{"compound": "Cs3SbOSe3", "space_group": "Cmc21", "method": "r2SCAN+rVV10", "V/N [Å³ per atom]": 35.7}
{"compound": "InGaSeS", "space_group": "P-6m2, No. 187", "method": "r2SCAN+rVV10", "density ρ [g cm⁻³]": 4.81, "energy relative to competing phases [meV atom⁻¹]": 34, "energy of cohesion [eV/atom]": 3.54}
{"compound": "vacancy-ordered double perovskite K2TiCl6", "space_group": "Fm-3m", "method": "DD-r2SCANH", "calculated band gap Eg [eV]": 4.78}
{"compound": "CsCu2InTe3 (cesium copper indium telluride)", "space_group": "Ama2, No. 40", "method": "r2SCAN+rVV10", "density ρ [g cm⁻³]": 5.75, "energy relative to competing phases [meV atom⁻¹]": 97, "energy of cohesion [eV/atom]": 3.18}
{"compound": "cesium lanthanum double tungstate", "space_group": "P4/nnc, No. 126", "method": "r2SCAN", "formation enthalpy [eV/atom]": -2.75}
{"compound": "SrAl2", "space_group": "Imma", "method": "r2SCAN", "density ρ [g cm⁻³]": 3.12, "energy relative to competing phases [meV atom⁻¹]": -9, "energy of cohesion [eV/atom]": 3.29, "electronic density of states at the Fermi level N(EF) [per eV per atom]": 0.17, "experimental value": "density 3.12 g/cm³ (orthorhombic)"}
{"compound": "SrAuGe (strontium gold germanide)", "space_group": "P-6m2, No. 187", "method": "r2SCAN", "formation enthalpy [eV/atom]": -0.75}
{"compound": "Sr4Ga3Al3O12Te", "space_group": "P-43n, No. 218", "method": "r2SCAN", "highest piezoelectric coupling k² for thickness-shear vibration [%]": 4.7, "largest transverse piezoelectric stress coefficient e31,f of a film clamped in plane [C/m²]": 0.46, "(e31,f²/ε)_max [GPa]": 2.2}
{"compound": "GeSe", "space_group": "R-3m", "method": "r2SCAN+rVV10", "total magnetic moment per atom [μB/atom]": 0.00}
{"compound": "Zn2GeSe4", "space_group": "I-42m", "method": "perturbation theory for the dielectric response (r2SCAN)", "clamped-ion dielectric constant ε∞ for polaron modeling": 6.81}
{"compound": "gamma-gallium selenide", "method": "r2SCAN+D4", "density ρ [g cm⁻³]": 5.01, "energy relative to competing phases [meV atom⁻¹]": -92, "experimental value": "GaSe (hexagonal): density 5.03 g/cm³ (300 K)"}
{"compound": "Y2Be3Si9O24", "space_group": "P6/m, No. 175", "method": "r2SCAN", "static dielectric constant ε0": 5.5}
{"compound": "LiMgH3 (lithium magnesium hydride)", "space_group": "Pna2_1, No. 33", "method": "r2SCAN", "remark": "without LO-TO splitting", "maximum zone-center phonon frequency (no LO-TO splitting) [cm^-1]": 1437}
{"compound": "KTl2TaS4 (potassium thallium tantalum sulfide)", "space_group": "I-42m, No. 121", "method": "G₀W₀@r2SCAN (with r2SCAN's spin-orbit coupling added)", "calculated G0W0+SOC direct band gap [eV]": 3.57, "calculated energy of the minimum direct gap above Eg in G₀W₀ with SO coupling [eV]": 0.17}
{"compound": "Ba-Bi compound BaBi2", "space_group": "Fd-3m, No. 227", "method": "r2SCAN", "total solar absorptance of a smooth, flat surface [%]": 33, "plasmonic FOM (−Re ε/Im ε) at 250 nm": 0.44, "optical reflectance for 250 nm light [%]": 47, "light transmittance τv of a layer of thickness 10 nm under daylight illumination [%]": 34, "reflectance difference between polarizations at 250 nm [points]": 0}
{"compound": "ZrSnTe", "space_group": "P4/nmm", "method": "isotropic Eliashberg theory in PBEsol", "Tc (isotropic Migdal–Eliashberg) [K]": 0.0}
{"compound": "GaTeI", "space_group": "P2_1/c, No. 14", "method": "r2SCAN+rVV10", "static dielectric constant ε0": 9.3}
{"compound": "Sr2GeC3H2", "space_group": "R-3m, No. 166", "method": "r2SCAN", "total magnetic moment per atom [μB/atom]": 0.00}
{"compound": "KNaAs2H4", "space_group": "C2, No. 5", "system": "start: r²SCAN", "method": "G₀W₀@r2SCAN", "lowest direct Eg^QP (G0W0 from r2SCAN) [eV]": 4.09, "r2SCAN-based G0W0 direct–fundamental gap difference [eV]": 0.00}
{"compound": "HgCd(SeCN)4", "space_group": "I-4", "method": "HSE06", "calculated direct band gap [eV]": 3.48}
{"compound": "FeGa3As4 (iron gallium arsenide)", "space_group": "P-4m2, No. 115", "method": "r2SCAN+rVV10", "total magnetic moment per atom [μB/atom]": 0.00}
{"compound": "OsPS", "space_group": "P2_1/c, No. 14", "method": "r2SCAN", "total magnetic moment per atom [μB/atom]": 0.00}
{"compound": "HgNiBr4 (mercury nickel bromide)", "space_group": "R-3m, No. 166", "method": "r2SCAN+rVV10", "V/N [Å³ per atom]": 26.1}
{"compound": "W-Ni-Pt compound WNiPt", "space_group": "Imm2, No. 44", "method": "r2SCAN", "V/N [Å³ per atom]": 13.7}
{"compound": "Na3AuTe2 (sodium gold telluride)", "space_group": "R-3c, No. 167", "system": "gap: own, wavelength: 589, thickness: 500", "method": "r2SCAN+rVV10 with independent particles and r2SCAN+rVV10's gap, at 589 nm", "real part of the refractive index at 589 nm (provided the direct gap exceeds the photon energy)": 2.71, "double refraction at 589 nm (if that is longer than the direct-gap wavelength)": 0.924}
{"compound": "Zr2HgN", "space_group": "P63/mmc", "method": "r2SCAN", "room-temperature resistivity [μΩ cm]": 21.3}
{"compound": "1T-TaS2", "space_group": "P-3m1", "method": "r2SCAN+rVV10", "width of the spectral range with hyperbolic behavior [eV]": 0.39, "chroma C*": 21, "L*": 70, "color coordinate a*": -3, "b* component in CIE L*a*b* color space": 21, "lowest of the three principal plasma energies [eV]": 1.83}
{"compound": "Hf-Ta-Nb compound HfTaNb4", "space_group": "P4/mmm, No. 123", "method": "anisotropic Eliashberg theory in PBEsol", "superconducting transition temperature from anisotropic Eliashberg theory [K]": 18.1}
{"compound": "CsRuCuAs2", "space_group": "I-4m2", "method": "a learned potential, on a structure that the potential relaxed and DFT didn't", "V_MLIP (MLIP-relaxed geometry, not DFT-relaxed) [Å³ per atom]": 23.20, "MLIP formation energy (MLIP-relaxed structure, no DFT relaxation) [eV/atom]": -0.282, "MLIP energy above competing phases (MLIP-relaxed structure, no DFT relaxation) [meV atom⁻¹]": 117}
{"compound": "YThAs2 (yttrium thorium arsenide)", "space_group": "R-3m, No. 166", "method": "r2SCAN", "room-temperature resistivity [μΩ cm]": 17.6}
{"compound": "BaSr2SiO", "space_group": "Imma, No. 74", "method": "r2SCAN", "hole effective mass in the heaviest direction [m0]": 0.84, "splitting between the top two valence bands at the VBM [eV]": 0.20, "smallest vertical gap to the next band up among states near the conduction band edge [eV]": 0.00, "smallest separation ΔE_min to the next band for near-edge hole states [eV]": 0.12, "max(⟨me*⟩, ⟨mh*⟩) [m0]": 0.57}
{"compound": "BaCu2O2", "space_group": "I41/amd", "method": "r2SCAN, averaged at 300 K", "average hole effective mass [m0]": 1.624}